DFT results

With HSE, we obtain for the (110) surface of Hf3ZrCo2 (space group Pmc21) (3.8 Å film) (remark: doubtful: it includes the strain energy of another functional's geometry) a surface energy of 2.22 J/m2. Calculations on a (0 0 1)-oriented surface of Mo₉W₂ (space group C2/m, #12) (10.9 Å film) with r²SCAN yield a surface energy of 3.51 J/m2.